r²SCAN predicts that La$_{2}$RhCuAs$_{2}$O$_{2}$ (P$\bar{4}$m2) (remark: without LO-TO splitting) has a highest-frequency Γ mode without LO–TO splitting of 408 1/cm.
r²SCAN gives Mg4P6N12S (I-43m) (remark: without LO-TO splitting) a highest-frequency Γ mode without LO–TO splitting of 1166 1/cm.
r²SCAN gives Ni$_{19}$Ge$_{12}$ (C2) (remark: without LO-TO splitting) a highest-frequency Γ mode without LO–TO splitting of 326 1/cm.
r2SCAN+rVV10 gives CsOH·3H$_{2}$O (P2$_{1}$/c) (remark: without LO-TO splitting) a highest-frequency Γ mode without LO–TO splitting of 3534 1/cm.
r²SCAN predicts that RuSbAs (Pmn2$_{1}$) (remark: without LO-TO splitting) has a highest-frequency Γ mode without LO–TO splitting of 280 1/cm.
r²SCAN gives Nd$_{3}$SbO$_{7}$ (Cmcm) (remark: has imaginary modes; without LO-TO splitting) a highest-frequency Γ mode without LO–TO splitting of 758 1/cm.
r2SCAN+U gives NiHfF$_{6}$ (R$\bar{3}$) (remark: without LO-TO splitting) a highest-frequency Γ mode without LO–TO splitting of 655 1/cm.
r2SCAN+U predicts that Mn$_{2}$CrO$_{5}$ (P2/c) (remark: without LO-TO splitting) has a highest-frequency Γ mode without LO–TO splitting of 672 1/cm.
r2SCAN+rVV10 gives NaPb$_{2}$AcSe$_{4}$ (I4/mmm) (remark: without LO-TO splitting) a highest-frequency Γ mode without LO–TO splitting of 155 1/cm.
r2SCAN+U gives CaCoTeO$_{6}$ (C2) (remark: without LO-TO splitting) a highest-frequency Γ mode without LO–TO splitting of 713 1/cm.
r2SCAN+U predicts that Sr2Co2O5 (Cm) (remark: has imaginary modes; without LO-TO splitting) has a highest-frequency Γ mode without LO–TO splitting of 766 1/cm.
r2SCAN+rVV10 gives C$_{16}$H$_{12}$Ag$_{2}$N$_{8}$ (P$\bar{1}$) (remark: without LO-TO splitting) a highest-frequency Γ mode without LO–TO splitting of 3119 1/cm.
r²SCAN gives BiHfTaO$_{6}$ (P$\bar{3}$1c) (remark: without LO-TO splitting) a highest-frequency Γ mode without LO–TO splitting of 730 1/cm.
r2SCAN+U predicts that LaUO$_{2}$Cl$_{2}$ (P4mm) (remark: without LO-TO splitting) has a highest-frequency Γ mode without LO–TO splitting of 465 1/cm.
r²SCAN gives wurtzite LaN (P63mc) (remark: without LO-TO splitting) a highest-frequency Γ mode without LO–TO splitting of 388 1/cm.
r²SCAN predicts that BaSbO$_{2}$F (Cmcm) (remark: has imaginary modes; without LO-TO splitting) has a highest-frequency Γ mode without LO–TO splitting of 656 1/cm.